Simulation summary

substitutional Bi on the Se site in freestanding 2H-WSe2 monolayer
functional: r²SCAN+rVV10
remark: such values missed their lab check
(+/0) level relative to the valence band maximum: -0.19 eV
(+/0) level's depth below the conduction band minimum: 1.89 eV
ε(+1/0) vs. vacuum: -5.54 eV
(0/-) level relative to the valence band maximum: 0.66 eV
(0/-) level's depth below the conduction band minimum: 1.04 eV
ε(0/-1) vs. vacuum: -4.68 eV